At the PBEsol level, antisite disorder in MoSi2 [I4/mmm] (long-range order parameter 0.50, where 1 is ordered and 0 random, begun with parallel moments) (remark: the lattice partly rebuilt itself on relaxing; a cell changed shape, which a film might not allow; relaxed without spin) shows a typical nearest-neighbour Mo–Mo separation of 2.88 angstrom, a typical nearest-neighbor distance from Mo to Si of 2.48 angstrom and a typical nearest-neighbour Si–Si separation of 2.47 angstrom.